- ScNb (R-3m): PET-OMAD-S (machine-learned potential) average volume per atom 20 Å^3/atom
- Ga2SbBi (P4mm): PET-OMat-S (machine-learned potential) (remark: doubtful: it includes the strain energy of another functional's geometry) formation energy per atom 0.1 eV/atom
- Ga₂TeSe (P-6m2), -1.6% uniaxial strain along [11-20]: PBE+D3(BJ) c-axis lattice parameter 16.34 Å, calculated density 5.313 g/cm³, avg. NN distance rNN 2.511 Å, d_min(Ga–first shell) 2.437 Å, longest Ga bond length in the first coordination shell 2.639 Å, average transverse strain 0.355 %
- PrVSb₃ (Pbcm): DFT (PBE) formation energy per atom -0.5 eV/atom
- AlTaO4 (C2/m), +1.5% shear strain between [010] and [001]: DFT (PBE) energy relative to the unstrained structure 0.603 meV atom⁻¹, τ 1.058 GPa
- rock-salt KCl (Fm-3m), at 4 GPa: r2SCAN meta-GGA melting point 1297 K; vs observed: KCl (rock-salt, Fm-3m) at ambient pressure: melting point = 770 °C
- MgZn2O3 (P3m1), P3m1 order with 17% unlike pairs: DFT (PBEsol) energy per atom referenced to the P3m1-ordered phase with 33% unlike pairs 2.445 meV atom⁻¹
- ScAlN₂ (P3m1), +3.6% uniaxial strain along [11-20], other dimensions held: PET-OMAD-S+D3(BJ) (machine-learned potential) energy relative to the unstrained structure 12.06 meV atom⁻¹, σ (uniaxial, tension positive) 8.742 GPa
- TiNbPt₄Al₂ (P4/mmm): DFT (PBEsol) theoretical Eg 0.0 eV
- ScPb₂PSe₆ (Fm-3m): PET-MAD-S 1.6 (machine-learned potential) formation energy per atom -0.3 eV/atom
- Cu₄SnAs₁₀ (R3m): DFT-LDA theoretical Eg 0.0 eV
- In₂AlP₂As (P3m1): GFN1-xTB (tight binding) C44 21.00 GPa
- GeSi₂N₄ (R3m), +2.4% uniaxial strain along [1-100], other dimensions held: DFT (PBE) avg. NN distance rNN 1.877 Å, d_min(N–first shell) 1.822 Å, longest N bond length in the first coordination shell 2.009 Å
- In₃NTe₃ (P-62m): DFT (PBEsol) near-Fermi-level density of states (DOS, window half-width ≈ 0.2 eV) 0.550 states/eV per atom
- Cu₂InAlO₄ (C2/m), +1% biaxial strain in the (001) plane: DFT (PBEsol) (remark: without LO-TO splitting) highest-frequency Γ mode without LO–TO splitting 688 cm-1
- As4P3Cl3 (Pc), +1.5% biaxial strain in the (001) plane: PBE+D3(BJ) unit cell dimension a 3.736 Å, unit-cell edge length b 10.11 Å, c-axis lattice parameter 13.20 Å, calculated density 3.407 g/cm³, avg. NN distance rNN 2.308 Å, d_min(Cl–first shell) 2.247 Å
- SrPbBr₄ (P4/nmm), at 8 GPa: r²SCAN+D3(BJ) unit cell dimension a 5.323 Å, c-axis lattice parameter 10.79 Å, calculated density 6.675 g/cm³, avg. NN distance rNN 2.940 Å, d_min(Pb–first shell) 2.866 Å, longest Pb bond length in the first coordination shell 2.889 Å
- Zr₃Ta₃Sb₄ (Amm2): DFT (PBE) average volume per atom 21 Å^3/atom
- cadmium difluoride, 2D slab: DFT (PBEsol) (remark: without LO-TO splitting) highest-frequency Γ mode without LO–TO splitting 329 cm-1
- thortveitite (scandium pyrosilicate), +2% biaxial strain in the (001) plane: DFT (PBE) energy relative to the unstrained structure 6.351 meV atom⁻¹, average in-plane stress (tensile positive) 4.399 GPa
- WMoTe4, sheet: PET-MAD-S 1.6 (machine-learned potential) formation energy per atom -0.2 eV/atom
- Cu₂MnSiO₄ (Pc): r2SCAN meta-GGA net magnetization 0.6 μB/atom
- CdSnO2 (Imma): SevenNet-0+D3(BJ) (machine-learned potential) average volume per atom 16 Å^3/atom
- HfNb₅N₆ (C2/m), -2.4% uniaxial strain along [100]: r2SCAN meta-GGA longest N bond length in the first coordination shell 2.327 Å